Simulation summary

Crystal & Space group & Method & Result & measured \\
\hline
Ca6HfO8 & Fm-3m & hybrid DFT (HSE06) & formation energy -3.15 eV/atom & - \\
AgPdMoCl₆ (silver palladium molybdenum chloride) & C2/m & r2SCAN+U+rVV10 & density 4.14 g/cm³; energy above competing phases 40 meV/atom & - \\
Ti₂GeC MAX phase & P6₃/mmc & DFT (r2SCAN) & density 5.63 g/cm³; energy above competing phases -3 meV/atom; cohesive energy 6.10 eV/atom; states at Fermi level 0.39 per eV per atom & density 5.68 g/cm³ (theoretical density from lattice parameters) \\
β-disodium disulfide & P6₃/mmc & r2SCAN+rVV10 & density 2.12 g/cm³; energy above competing phases -14 meV/atom; cohesive energy 3.11 eV/atom & density 2.05 g/cm³ (β, Li2O2 type) \\